Calculated properties

[HSE06] AgGa(SO4)2 (C2/m): calculated band gap = 5.06 eV